r²SCAN gives an O atom (bonded to 2 Ga and 1 Zn at 1.83 to 1.89 Å) in low-density a-InGaZnO₄ (ρ = 5.24 g/cm³) (defect-free, quenched sample 4) (remark: such values missed their lab check; a learned potential made the glass) a ¹⁷O quadrupolar coupling constant C_Q of 4.68 MHz and an asymmetry η_Q of the quadrupole coupling tensor of 0.28. PBE0-D3(BJ)/SMD//B3LYP-D4 gives HF-mediated Si–N bond breaking with H₃O⁺ participation in the Si(NHSiH₃)₂(NH₂)-NH₂ cluster model of SiN_x in aqueous media (3 further explicit waters, etchant at 1 mol/L, its parts already together, associative path) (remark: this method missed its lab check) a G_rel of the reactant complex (RC) at 25 °C, with the infinitely separated reactants set to zero of -33.6 kJ mol⁻¹, a Gibbs activation energy ΔG‡ of TS1 measured from the separate reactants (2 H transfers with formation of the Si-F bond, 25 °C) of -12.2 kJ mol⁻¹, a ΔG of the first intermediate (adduct) vs. separated reactants at 25 °C of -58.9 kJ mol⁻¹, a relative Gibbs energy of the adduct INT2 (25 °C, separated reactants as zero) of -98.2 kJ mol⁻¹ and a ΔG(separated reactants → product complex) at 25 °C of -141.6 kJ mol⁻¹.